A (100) slab of strontium gold silicide (SrAu3Si2) in C2/m (7.3 Å film) was studied in DFT (r2SCAN), where its work function Φ equals 3.4 eV.
Within DFT (r2SCAN), a (100) slab of Ir2Rh intermetallic in I4/mmm (4.0 Å film) is found to have a work function Φ of 4.6 eV.
Within hybrid DFT (HSE06), a (100) slab of Zn2InAl2 intermetallic in I4/mmm (4.0 Å film) (remark: doubtful) is found to have a work function Φ of 3.9 eV.
Within DFT (r2SCAN), a (001) slab of molybdenum germanide (Mo2Ge3) in C2/m (8.0 Å film) is found to have a work function Φ of 4.7 eV.
Within hybrid DFT (HSE06), the (110) surface of MgSc2Zn in P4/mmm (7.0 Å film) is found to have a work function Φ of 3.6 eV.
A (0001) slab of Ti3Mo2 intermetallic in R-3m (13.7 Å film) was studied in hybrid DFT (HSE06), where its work function Φ equals 3.6 eV.
A (100) slab of YPt2Cu intermetallic in I4/mmm (4.1 Å film) was studied in DFT (PBEsol), where its work function Φ equals 3.8 eV.
A (100) slab of hafnium nickel germanide (HfNiGe2) in Pmn21 (3.9 Å film) was studied in DFT (PBEsol), where its work function Φ equals 4.8 eV.
A (10-10) slab of vanadium chromium boride (V2CrB6) in P6/mmm (4.4 Å film) was studied in DFT (r2SCAN), where its work function Φ equals 5.5 eV.
A (100) slab of gadolinium bismuth oxide (Gd2BiO2) in I4/mmm (5.8 Å film) was studied in DFT (r2SCAN) (remark: doubtful), where its work function Φ equals 2.9 eV.
Within hybrid DFT (HSE06), the (110) surface of Ti2MoNi in P4/mmm (8.7 Å film) is found to have a work function Φ of 4.2 eV.
Within N12, a (100) slab of Ca4Zn3In intermetallic in I4/mmm (7.8 Å film) is found to have a work function Φ of 3.0 eV.
Within MS-PBEl, a (100) slab of Ni3Al intermetallic in Pmmn (4.0 Å film) is found to have a work function Φ of 4.8 eV.
The (001) surface of AgCu in P4/nmm (14.0 Å film) was studied in DFT (r2SCAN) (remark: doubtful), where its work function Φ equals 4.3 eV.
A (111) slab of hafnium zirconium nitride (Hf6Zr2N) in Fm-3m (15.4 Å film) was studied in hybrid DFT (HSE06), where its work function Φ equals 4.7 eV.
Within GAM, a (001) slab of vanadium niobium oxide (VNbO4) in C2/m (18.7 Å film) is found to have a work function Φ of 4.2 eV.
Cl substituting for Se in a sheet of GaSe (1 in 18) was studied in DFT (PBEsol) (remark: doubtful), where its work function Φ equals 3.8 eV.
Within HSE03, AsPd3Se (001) in C2/m (19.2 Å film) is found to have a work function Φ of 4.9 eV.
Within hybrid DFT (HSE06), a (100) film of strontium palladium silicide (SrPd2Si2) (about 8 Å thick) is found to have a work function Φ of 3.8 eV.
Within DFT (r2SCAN), a (001) film of nickel sulfide (Ni4S) (about 10 Å thick, with Mn for the outermost Ni) is found to have a work function Φ of 3.6 eV.
Within HSEsol, a (001) film of tungsten nickel silicide (WNiSi) (about 10 Å thick (on the ordered crystal's own axes), with Ti for the outermost W) is found to have a work function Φ of 4.2 eV.
Within r2SCAN+rVV10, a (10-10) slab of TiCu3Al2 intermetallic in P63/mmc (3.5 Å film) is found to have a work function Φ of 4.4 eV.
Within DFT (PBEsol), a (100) slab of Ba3Sn2 intermetallic in P43212 (6.5 Å film) is found to have a work function Φ of 2.5 eV.
A (111) slab of nickel arsenide (Ni2As) in Fm-3m (6.2 Å film) was studied in hybrid DFT (HSE06), where its work function Φ equals 4.5 eV.